Calculated properties

According to PBEsol on HSE06 geometries, the S_O–S_O complex in baddeleyite-type HfO₂ (charge -1, spin 1/2, on the O site with 3 Hf at a mean 2.08 Å and the O site with 3 Hf at a mean 2.08 Å, about C1 symmetry, nucleus: O with 4 Hf at 2.11 to 2.26 Å, 2.11 Å from the atom with the most spin) has an a_iso(¹⁷O) of -2.01 MHz, a uniaxial hyperfine constant b of the oxygen-17 nucleus (A∥ = a + 2b) of -5.54 MHz, an electric quadrupole interaction constant eQV_zz/h of O-17 of 0.43 MHz and a spin-up minus spin-down electron count in the atom's Voronoi cell of 0.071 electrons.
According to r²SCAN on HSE06 geometries, the Al_Hf–Hᵢ complex in ordered Hf₀.₅Zr₀.₅O₂ (Pc, monoclinic) (polar orthorhombic phase, Hf and Zr in alternate (001) planes, charge -1, spin 1/2, about C1 symmetry, nucleus: O with 2 Hf at 2.13 to 2.26 Å and 2 Zr at 2.15 to 2.21 Å, 2.21 Å from the atom with the most spin) (remark: this charge is never the stable one; in a test radical the isotropic part was over 25% off the all-electron value) has an a_iso(¹⁷O) of -10.2 MHz and a uniaxial hyperfine constant b of the oxygen-17 nucleus (A∥ = a + 2b) of -4.88 MHz.
At the DD-PBE0 on HSE06 geometries level, the Cl_O–Ga_Al complex in sapphire (Al₂O₃) (charge +2, spin 1/2, about C1 symmetry, nucleus: O with 3 Al at 1.86 to 2.01 Å, with the most spin) shows an a_iso(¹⁷O) of -58.5 MHz, a uniaxial hyperfine constant b of the oxygen-17 nucleus (A∥ = a + 2b) of -103 MHz, an electric quadrupole interaction constant eQV_zz/h of O-17 of -10.6 MHz and a spin-up minus spin-down electron count in the atom's Voronoi cell of 0.644 electrons.
According to HSE06 hybrid DFT, the B_Mg–Sc_Mg complex in B1 MgO (charge -1, spin 1/2, about Cs symmetry, nucleus: O with 5 Mg at 1.96 to 2.06 Å, 2.73 Å from the atom with the most spin, mean of 2 alike) has an a_iso(¹⁷O) of -38.7 MHz, a uniaxial hyperfine constant b of the oxygen-17 nucleus (A∥ = a + 2b) of -4.55 MHz, an electric quadrupole interaction constant eQV_zz/h of O-17 of 1.53 MHz, an asymmetry parameter η of 0.03, a spin-up minus spin-down electron count in the atom's Voronoi cell of 0.038 electrons and a s contribution to the site's PAW-sphere spin magnetisation of 0.004 electrons.
According to HSE06 hybrid DFT, the point defect Te_O in baddeleyite (ZrO₂) (charge +1, spin 1/2, on the O site with 3 Zr at a mean 2.09 Å, about C1 symmetry, nucleus: O with 4 Zr at 2.18 to 2.30 Å and 1 O at 2.51 Å, 2.88 Å from the atom with the most spin) (remark: this charge is never the stable one) has an a_iso(¹⁷O) of -27.8 MHz, a uniaxial hyperfine constant b of the oxygen-17 nucleus (A∥ = a + 2b) of -6.85 MHz, a spin-up minus spin-down electron count in the atom's Voronoi cell of 0.053 electrons, a s contribution to the site's PAW-sphere spin magnetisation of 0.003 electrons and an atomic p spin population ρp (PAW sphere) of 0.034 electrons.
At the DD-PBE0 on HSE06 geometries level, the N_O–Y_Ge complex in hexagonal GeO₂ (charge 0, spin 1, about C1 symmetry, nucleus: O with 1 Ge at 1.71 Å and 1 Y at 2.09 Å, 2.82 Å from the atom with the most spin) shows an a_iso(¹⁷O) of -7.11 MHz, a uniaxial hyperfine constant b of the oxygen-17 nucleus (A∥ = a + 2b) of -2.45 MHz, an electric quadrupole interaction constant eQV_zz/h of O-17 of -5.98 MHz and a spin-up minus spin-down electron count in the atom's Voronoi cell of 0.028 electrons.